{"formula": "bixbyite In2O3", "sg": "Ia-3", "case": "Ga on In's site next to a vacancy of In, in its lowest form at each charge", "xc": "HSE06", "remark": "the supercell may bias an open shell's anisotropy; a charge isn't stable at this strain; not checked against measurements", "transition level above the valence band top at a hydrostatic volume change of +1.5% (0/-1) [eV]": 2.220}
{"formula": "H/Ge(111) at a coverage of one H on every top-layer Ge atom", "case": "etch step (*Ge)GeF3 + HCl(g) → *GeH + GeClF3(g) (HCl breaking the last Ge-Ge back bond; once the site has reacted with 2 HF), simulation cell of 1.25 nm²", "xc": "r²SCAN+rVV10", "remark": "this method missed its lab check on barriers; may include the relief of strain in an etched pit", "reverse barrier (from the adsorbed products) [eV]": 1.76}
{"formula": "reaction Sc(Cp)* → Sc(cyclo[CCHCHCHCH])* + H* on Al/Sc-terminated Al3Sc(111) precovered with 6.9 Sc per nm²", "case": "in-plane cell area 1.16 nm²", "xc": "harmonic transition-state theory on r²SCAN+rVV10//rev-vdW-DF2", "remark": "the same calculation in rev-vdW-DF2 missed its lab check on clean surfaces' barriers; may include the slab's own magnetism; the program warned about an electronic state", "log10 of the forward rate constant in s⁻¹ (200 °C)": 9.5, "log10 of the forward rate constant in s⁻¹ (300 °C)": 9.9, "log10 of the forward rate constant in s⁻¹ (400 °C)": 10.3, "log10 of the backward rate constant in s⁻¹ (300 °C, per site at unit coverages)": 1.2}
{"formula": "SiHF3(ads) → SiHF2(ads) + F(ads) on the Pt(111) surface", "xc": "harmonic transition-state theory on RPBE//rev-vdW-DF2", "remark": "it probably has a faster way to split; DFT didn't follow the whole path; the reactant is unbound in this method, so this means little", "log10 of the forward rate constant in s⁻¹ (200 °C)": -3.9, "log10 of the forward rate constant in s⁻¹ (300 °C)": -1.2, "log10 of the forward rate constant in s⁻¹ (400 °C)": 0.6}
{"formula": "HfSi(210) surface reaction SiClI* → SiI* + Cl* (Si-terminated slab, cell edges b < c < a)", "xc": "rev-vdW-DF2", "remark": "not checked against measurements", "reaction energy (each species adsorbed separately) [eV]": -0.24}
{"formula": "m-ZrO2(-111) surface hydroxylated with 4.5 bridge-bonded OH per nm²", "case": "reaction O-H* + O-Hf(NMe2)3* → (O)2Hf(NMe2)2* + HNMe2 (later ligand exchange; following O-H* + Hf(NMe2)4 → O-Hf(NMe2)3* + HNMe2; the grafted Hf is bonded to two O of the surface), A = 1.33 nm² per surface cell", "xc": "RPBE//r²SCAN+rVV10", "remark": "r2SCAN+rVV10 missed its lab check on barriers; may be largely strain", "activation barrier (largest rise from a minimum to a saddle) [eV]": 0.89, "reverse barrier (largest rise from a minimum to a saddle) [eV]": 1.07}
{"formula": "non-crystalline In-Ga oxide of metal composition In:Ga = 3:1", "case": "In atom (bonded to 5 O and 1 H; to 5 O without the defect; 1.96 Å from the defect) at an O vacancy holding one H (charge +1; as H on metal; the missing O was bonded to 3 In and 1 Ga; nearest metals Ga at 2.0 Å, In at 2.1 Å, In at 2.2 Å, In at 2.4 Å and In at 3.6 Å)", "xc": "r2SCAN", "remark": "such values missed their lab check, which had only other elements; a learned potential made the glass; the sign means little, as η is near 1", "quadrupole coupling C_Q of ¹¹⁵In [MHz]": 216, "field-gradient asymmetry η": 0.97}
{"formula": "third transition state in the aqueous cleavage of the Ge-O bond of Ge(GeH3)2(OH)-OGeH3 (a cluster model of germanium's native oxide) by H2O2 (keeping its O-O bond)", "case": "3 further explicit waters, etchant at 1 mol/L, associative path; at this point: Ge-O breaks and 2 H transfers", "xc": "B3LYP-D4/C-PCM", "Ge-O distance (bond to the leaving group) [Å]": 2.051, "magnitude of the imaginary frequency [cm-1]": 990}
{"formula": "the reaction HCOOH* → HCOO* + H* on Rh(211) precovered with 1.7 (Cp) per nm²", "case": "1.78 nm² cell", "xc": "r²SCAN+rVV10//rev-vdW-DF2", "remark": "the same calculation in rev-vdW-DF2 missed its lab check on clean surfaces' barriers; the search may have missed a lower arrangement of the layer; the slab's lower magnetic state isn't used; the clean surface's cell may differ in width", "energy of the transition state less that on the clean surface, both relative to the gas [eV]": -0.03}
{"formula": "non-crystalline In-Ga oxide of metal composition In:Ga = 2:1", "case": "O atom (bonded to 3 In and 1 Ga; 2.75 Å from the defect) at an O vacancy (charge +2; the missing O was bonded to 2 In and 1 Ga; nearest metals Ga at 2.0 Å, In at 2.3 Å, In at 2.5 Å, Ga at 2.7 Å and In at 3.0 Å)", "xc": "LAK on r²SCAN geometries", "remark": "such values missed their lab check; a learned potential made the glass; the sign means little, as η is near 1", "quadrupole coupling C_Q of ¹⁷O [MHz]": 2.47}
{"formula": "amorphous In-Zn oxide (In:Zn = 1:2)", "case": "In atom (bonded to 5 O; 3.99 Å from the defect) at an O vacancy with two H 4.1 and 4.2 Å away (charge 0; as two H on metals; the missing O was bonded to 4 In; the metals nearest to the vacant site are In at 2.3 Å, In at 2.6 Å, In at 2.6 Å, In at 2.8 Å and Zn at 3.0 Å)", "xc": "HSE06 on r²SCAN geometries", "remark": "such values missed their lab check, which had only other elements; a learned potential made the glass", "quadrupole coupling C_Q of ¹¹⁵In [MHz]": 239}
{"formula": "TMS-functionalized α-cristobalite SiO2(101) with 2.4 O-TMS and 2.4 OH per nm²", "case": "C atom (in a molecule with no bond to the surface; bonded to 3 H and C; C-C 1.54 Å; one of 5 alike) of intact adsorbed 2,2,6,6-tetramethyl-3,5-heptanedione (enol), surface concentration Γ = 0.61 nm⁻²", "xc": "PBEsol ΔSCF on r²SCAN+rVV10 geometries", "remark": "not checked against measurements; one of several forms of this termination", "core-level C 1s binding-energy shift (relative to C bonded to 3 H and C in gaseous Hthd, a weighted mean over 6 such atoms) [eV]": -0.27}
{"formula": "InGaZnO4", "case": "PKA on the O sublattice, layered, Ga/Zn-ordered structure, axes b < a < c, bonded to 3 In and 1 Zn, 182-atom cell at 0 K, kicked along [0.54 -0.85 1], 38° from pointing at a bonded neighbour, on a line that passes 0.7 Å from the O atom 4.7 Å ahead", "xc": "r²SCAN molecular dynamics", "remark": "may be off, as a trajectory didn't conserve energy well", "farthest excursion of the struck atom (after a recoil of 18.8 eV) [Å]": 3.91}
{"formula": "non-crystalline Ga-Zn oxide of metal composition Ga:Zn = 1:1", "case": "Ga atom (bonded to 4 O; to 5 O without the defect; 2.37 Å from the defect) at an O vacancy holding one H (charge +1; as H on metal; the missing O was bonded to 3 Ga; nearest metals Ga at 1.9 Å, Ga at 2.4 Å, Ga at 2.8 Å, Zn at 2.9 Å and Zn at 3.4 Å)", "xc": "r2SCAN", "remark": "not checked against measurements; a learned potential made the glass; without the cell's charged background, about 0.2 eV higher per unit of positive charge; with the core hole its sign may differ", "initial-state Ga 1s binding-energy shift (relative to its element's mean in the defect-free film) [eV]": 0.51, "initial-state Ga 1s binding-energy shift (relative to the same atom without the defect) [eV]": 0.36}
{"formula": "TaN", "sg": "Fm-3m, No. 225", "case": "brittle cleavage parallel to the (111) crystallographic plane, interlayer spacing 1.27 Å at the cut, Ta termination on one face and N on the other", "xc": "r2SCAN", "remark": "in r2SCAN the structure is unstable, or nearly so, even before it's strained", "density of broken bonds [per nm²]": 35.9}
{"formula": "w-AlN(0001) capacitor (Pt(111) electrodes, shorted, V = 0)", "case": "8 cation planes thick, fcc Pt strained to fit the film, single domain, with 1/3 O added for each outermost cation at its top interface, polarized toward the top interface", "xc": "TASK on r²SCAN+rVV10 geometries", "remark": "not checked against measurements; an electrode reconstructed; an interface reacted; an electrode reconstructed in the reference capacitor", "shift of the top interface's electron barrier from the stoichiometric interface's [eV]": -1.51}